DFT results

RPBE//rev-vdW-DF2 run on SiCl4(ads) → SiCl3(ads) + Cl(ads) on Ni-terminated δ-Ni2Si(100) (axes b < a < c), Si-precovered at 15.3 nm⁻², 1.05 nm² cell (remark: not checked against measurements) finished: ΔrE for separately adsorbed species = -0.53 eV
RPBE//rev-vdW-DF2 run on reaction Me-amd* → CH3NC(CH3)NCH2* + H* on Ru(10-15) precovered with 17.7 Si per nm², 1.35 nm² cell, Me-amd: N,N'-dimethylacetamidinate (remark: not checked against measurements; the surface itself rearranges; the layer rearranges into a lower form than its reference; an adsorbed state may be short-lived; the layer is metastable) finished: ΔrE for separately adsorbed species = -0.37 eV